{"formula": "Ga2Al3O8", "sg": "C2/m", "case": "(100) surface, 13.5 Å film", "xc": "GGA-PBEsol", "surface formation energy [J m⁻²]": 1.05}
{"formula": "LaCrF6", "sg": "Fm-3m", "case": "neutral Cr-on-La antisite defect, 32-atom supercell, referenced to the pure elements", "xc": "GGA-PBEsol", "E_form [eV]": 8.86}
{"formula": "Ti3AlC", "sg": "R-3m", "case": "Mo atom occupying an Al lattice site, 1 out of 7", "xc": "HSE06", "substitution energy [eV]": 1.31}
{"formula": "ScHfRhZn(110) slab", "sg": "P4mm", "case": "d_slab = 9.1 Å", "xc": "optPBE-vdW", "remark": "doubtful: it includes the strain energy of another functional's geometry", "surface formation energy [J m⁻²]": 1.50}
{"formula": "Rb2CoNi2S4", "sg": "Fmmm", "case": "neutral Co-on-Ni antisite defect, periodic cell with 36 atoms", "xc": "HSE06", "calculated maximum gap around the Fermi energy [eV]": 2.215, "calculated highest occupied to lowest unoccupied eigenvalue gap [eV]": 2.215, "net spin magnetization integrated over the cell [μ_B]": 5, "maximum local spin moment [μ_B]": 1.086}
{"formula": "Nb6RuAu", "sg": "Pm-3", "case": "Li substituting for Au, 1 in 4", "xc": "rev-vdW-DF2", "remark": "doubtful: it includes the strain energy of another functional's geometry", "substitution energy [eV]": 2.00}
{"formula": "SrAuP", "sg": "P-6m2", "xc": "GGA-PBEsol", "B0 [GPa]": 73}
{"formula": "CaNi4Si6", "sg": "I-42m", "case": "(001) surface, 8.4 Å film", "xc": "LDA", "remark": "doubtful", "DOS near EF (about ±0.2 eV) [states/eV per atom]": 0.445}
{"formula": "Rb4IrO4(010) slab", "sg": "C2/m", "case": "d_slab = 9.7 Å", "xc": "MACE-MPA-0+D3(BJ) (machine-learned potential)", "surface formation energy [J m⁻²]": 0.73}
{"formula": "Na2TiTeO6", "sg": "R3", "case": "neutral vacant Te site, periodic cell with 40 atoms", "xc": "r²SCAN", "mean outward relaxation of the nearest neighbours around the defect [Å]": 0.185, "maximum host-atom displacement [Å]": 0.318}
{"formula": "V2Se3(010) slab", "sg": "P2_1/m", "case": "d_slab = 8.2 Å", "xc": "HSE06", "remark": "doubtful: it includes the strain energy of another functional's geometry", "surface formation energy [J m⁻²]": 0.70}
{"formula": "HfPdCu", "sg": "P4/mmm", "xc": "OFR2", "remark": "doubtful: it includes the strain energy of another functional's geometry", "ΔEf [eV/atom]": -0.53}
{"formula": "TaMo2C2", "sg": "C2/m", "xc": "GGA-PBEsol", "ΘD (elastic) [K]": 503.2}
{"formula": "Ta2NbW5", "sg": "Pmm2", "case": "neutral W-on-Nb antisite defect, periodic cell with 32 atoms", "xc": "r²SCAN", "DOS near EF (about ±0.4 eV) [states/eV per atom]": 0.720}
{"formula": "Hf3Pd2In3(10-10) slab", "sg": "P-62m", "case": "d_slab = 12.9 Å", "xc": "GGA-PBEsol", "DOS near EF (about ±0.2 eV) [states/eV per atom]": 0.765}
{"formula": "InAlB2N4", "sg": "Pmm2", "case": "neutral vacant N site (next to 1 Al, 2 B and 1 In), periodic cell with 32 atoms", "xc": "HSE06", "calculated maximum gap around the Fermi energy [eV]": 1.949, "calculated highest occupied to lowest unoccupied eigenvalue gap [eV]": 0.000}